{"formula": "one N2 molecule on free-standing monolayer 1H-MoS2 with a vacancy of one Mo and three of its S neighbours (cut from the upper face)", "xc": "rev-vdW-DF2 on r2SCAN+rVV10 geometries", "remark": "r2SCAN+rVV10 missed its lab check on the few such cases measured; the defect has reconstructed, with an atom moved to another site", "adsorption energy E_ads (upper-face physisorbed state, negative if bound) [eV]": -0.128}
{"formula": "clean GaAs(110)", "case": "reaction InCl(g) → InCl* (adsorption of a growth species), 1.35 nm² cell", "xc": "r2SCAN+rVV10", "remark": "not checked against measurements", "reaction energy for adsorption (negative if exothermic) [eV]": -1.61}
{"formula": "atomic S on the Si-terminated C49-TiSi2(021) surface", "case": "axes a < c < b, 1.2 S atoms/nm², most stable site", "xc": "BEEF-vdW on rescaled rev-vdW-DF2 geometries", "remark": "the same calculation in rev-vdW-DF2 missed its lab check on pure metals; the real surface would probably be partly covered by its own adatoms", "sulfur chemisorption energy (gas reference: H2S minus H2, exothermic negative) [eV]": -1.79}
{"formula": "atomic Si on the Al-terminated γ-TiAl(110) surface", "case": "indices of the four-atom cell, 1.5 Si atoms/nm², most stable site", "xc": "BEEF-vdW on rescaled rev-vdW-DF2 geometries", "remark": "the same calculation in rev-vdW-DF2 missed its lab check on pure metals; metastable, as a structure with a displaced host atom lies lower", "ΔE_ads(Si) with respect to solid Si, exothermic negative [eV]": 0.08}
{"formula": "one Ne atom on free-standing graphene with a 16-atom hole (four rings, fused as in pyrene) whose 10 rim atoms are replaced by O", "xc": "rev-vdW-DF2 on r2SCAN+rVV10 geometries", "remark": "r2SCAN+rVV10 missed its lab check on the few such cases measured", "E_ads (physisorption, negative = bound) [eV]": -0.033}
{"formula": "atomic B on the Cu(100) surface", "case": "1.7 B atoms/nm², most stable site", "xc": "BEEF-vdW on rescaled rev-vdW-DF2 geometries", "remark": "the same calculation in rev-vdW-DF2 missed its lab check on pure metals", "B adsorbate formation energy relative to BH3(g) less 3/2 H2(g) (negative means exothermic) [eV]": 0.24}
{"formula": "AlN (000-1) surface, 2×2, Al adatoms, otherwise adsorbate-free", "case": "reaction GaH(g) → GaH* (adsorption of a growth species), 1.00 nm² slab cell", "xc": "ωB97M-V//r2SCAN+rVV10", "remark": "not checked against measurements; a bond of the slab itself opens", "reaction energy for adsorption (negative if exothermic) [eV]": -2.22}
{"formula": "one HCl molecule on free-standing monolayer h-BN with a triangular 16-atom hole (ten B and six N) whose 12 rim atoms are replaced by O", "case": "the relaxed defect's two sides differ, and one is called the upper", "xc": "rev-vdW-DF2 on r2SCAN+rVV10 geometries", "remark": "r2SCAN+rVV10 missed its lab check on the few such cases measured", "adsorption energy E_ads (upper-face physisorbed state, negative if bound) [eV]": -0.300}
{"formula": "InN (000-1) surface, 2×2, In adatoms, otherwise adsorbate-free", "case": "reaction AlCH3(g) → AlCH3* (adsorption of a growth species), 1.30 nm² slab cell", "xc": "rev-vdW-DF2//r2SCAN+rVV10", "remark": "not checked against measurements; a bond of the slab itself opens", "reaction energy for adsorption (negative if exothermic) [eV]": -5.53}
{"formula": "S adatom on the ferromagnetic Ni(100) surface", "case": "1.8 S atoms per nm², energetically preferred site", "xc": "BEEF-vdW on rescaled rev-vdW-DF2 geometries", "remark": "the same calculation in rev-vdW-DF2 missed its lab check on pure metals", "sulfur chemisorption energy (gas reference: H2S minus H2, exothermic negative) [eV]": -2.49}
{"formula": "F adatom on the Al-terminated NiAl(100) surface", "case": "1.5 F atoms per nm², energetically preferred site", "xc": "rev-vdW-DF2", "remark": "this method missed its lab check on pure metals; the clean slab may be magnetic", "ΔE_ads(F) referenced to HF(g) − ½ H2(g), exothermic negative [eV]": -2.23}
{"formula": "one Ne atom on free-standing monolayer 1H-MoS2 with a vacancy of one Mo and all its six S neighbours", "xc": "RPBE-D3(0) on r2SCAN+rVV10 geometries", "remark": "r2SCAN+rVV10 missed its lab check on the few such cases measured", "E_ads (physisorption, negative = bound) [eV]": -0.058}